DFT results

Crystal  Space group  Case  Theory  Result
Sr3Cu2Si3  Cmcm  -  anisotropic Eliashberg theory in r²SCAN  superconducting temperature by anisotropic Eliashberg theory in r2SCAN, with any correction for spin-orbit coupling 0.4 K
BeGa2O4  Pnma  -  r²SCAN+U  share of the heat-carrying phonons' scattering that is by four-phonon collisions at 300 K by the Boltzmann equation in r2SCAN+U 5.0 %
TiMo7  P4/mmm  (113) surface  r2SCAN meta-GGA  work function 4.23 eV
PbSnTeSe  R3m, No. 160  -  r²SCAN+rVV10  formation energy -0.46 eV per atom